DFT results

Compound  Space group  Case  Method  Remark  Result  measured
InSiGe$_{2}$C$_{3}$N  Pm  -  PBEsol  -  hole effective mass m$_{h}$* harmonically averaged over directions 0.515 m0; Hill-averaged shear modulus G$_{H}$ 123.1 GPa; E$_{VRH}$ 300.4 GPa; VRH Poisson's ratio 0.220; calculated Vickers hardness (empirical relation) 18.59 GPa  -
Zr2HfWN4  C2/m  -  r2SCAN  -  ΔH$_{f}$ -1.52 eV/atom  -
Ti3TaTl2C2  P3m1  -  optB86b-vdW  -  DOS within ~0.2 eV of E$_{F}$ 0.388 states/eV per atom  -
MnNi$_{2}$  Pnma  -  PBEsol+DMFT  -  max. long-lived d moment (PM state) 3.163 μ_B; largest equal-time local magnetic moment of any d shell 3.413 μ_B  -
pyrochlore Y$_{2}$Ru$_{2}$O$_{7}$  -  -2% biaxial strain in the (001) plane  PBEsol  -  net magnetization 0.06 μB per atom  -
FeRh4ZnPb2  P4/mmm  -  PBEsol  -  mass density 12.72 g/cm^3; average nearest-neighbour interatomic distance 2.726 Å; unit cell dimension a 4.211 Å; c 6.971 Å; avg. NN distance at the Pb site (8 neighbors) 2.733 Å  -
Ag$_{2}$HgSiSe$_{3}$Te  Cm  -  PET-OMat-S (machine-learned potential)  -  ΔH$_{f}$ -0.22 eV/atom  -
rock-salt CdSe  -  -  HSE06  doubtful  calculated band gap 0.38 eV  CdSe (α, P63mc): band gap 1.74 eV (298 K)
MgLaAgSi$_{2}$  I-4m2  -  PET-MAD-S 1.6 (machine-learned potential)  -  bulk modulus B 74 GPa  -
LiIn$_{3}$Sb$_{2}$Te$_{2}$  P-4m2  -  PBEsol  -  V/N 33.5 Å^3/atom  -
Pb$_{2}$HfTiO$_{6}$  P4/mmm  -  PBEsol  -  lowest photon energy hν with α ≥ 10 μm⁻¹ 3.012 eV; optical reflectance for 589 nm light 26.10 %; refractive index n (λ = 589 nm) 3.089; optical extinction coefficient at a wavelength of 589 nm 0.005; refractive index n (λ = 193 nm) 2.381; optical extinction coefficient at a wavelength of 193 nm 1.897  -
CrRh$_{2}$  Cm  -  MACE-MPA-0 (machine-learned potential)  -  frequency of the lowest Γ-point optical mode (negative values denote imaginary frequencies) 87.18 cm^-1  -
CsRbRuCl$_{4}$Br$_{2}$  I-4m2  -  HSEsol  doubtful: the run may have ended in a false, metastable or unconverged electronic or spin state  calculated band gap 0.00 eV  -
LiNbRhTl  F-43m  -  PBEsol  -  electron effective mass 0.34 m0  -
MnFe4Pd4Ni  P4mm  -  PBEsol  -  optical reflectance for 589 nm light 63.35 %; optical extinction coefficient at a wavelength of 589 nm 3.986; refractive index n (λ = 193 nm) 1.009; optical extinction coefficient at a wavelength of 193 nm 1.853  -
ZnO  P3m1  +2.4% biaxial strain in the (0001) plane  PBEsol  -  hole effective mass m$_{h}$* harmonically averaged over directions 0.366 m0; median optical excitation energy 5.652 eV; strain-induced change in total energy 9.270 meV atom⁻¹; average in-plane stress (tensile positive) 5.305 GPa  unstrained ZnO (wurtzite, P63mc): hole mass 0.59 m_e (single value)
BaSn  P6$_{3}$/mmc  -  HSE06  doubtful  DOS within ~0.2 eV of E$_{F}$ 0.757 states/eV per atom; mean Fermi velocity ⟨v$_{F}$⟩ 6.307 10⁵ m/s  -
NbO$_{2}$  I4$_{1}$/amd  -  r2SCAN  -  mass density 5.849 g/cm^3; average nearest-neighbour interatomic distance 2.008 Å; unit cell dimension a 4.015 Å; c 8.798 Å; d$_{min}$(Nb–any atom) 2.008 Å  NbO2 (tetragonal, I41/a): density 5.9 g/cm³ (theoretical density)
ZrTiPd$_{2}$  P4/mmm  -1.5% biaxial strain in the (001) plane  r2SCAN  -  DOS within ~0.2 eV of E$_{F}$ 0.874 states/eV per atom; mean Fermi velocity ⟨v$_{F}$⟩ 3.907 10⁵ m/s; strain-induced change in total energy 4.377 meV atom⁻¹; average in-plane stress (tensile positive) -2.617 GPa  -
CrFe$_{3}$Te$_{4}$  P-43m  -  r2SCAN  doubtful  ΔH$_{f}$ 0.06 eV/atom  -
Ni2V2Si3Ge  P4mm  -  r2SCAN  -  ΔH$_{f}$ -0.19 eV/atom  -
Te$_{2}$AsPCl$_{2}$  Cm  -  PET-MAD-S 1.6+D3(BJ) (machine-learned potential)  -  Hill-averaged shear modulus G$_{H}$ 14.44 GPa; E$_{VRH}$ 34.32 GPa; VRH Poisson's ratio 0.188  -
C7H9NO6S  P-1  at 1.5 GPa  SevenNet-l3i5+D3(BJ) (machine-learned potential)  -  frequency of the lowest Γ-point optical mode (negative values denote imaginary frequencies) 57.73 cm^-1  -
LaZr$_{2}$Ir$_{2}$  I4/mmm  -  HSE06  -  DOS within ~0.2 eV of E$_{F}$ 0.639 states/eV per atom  -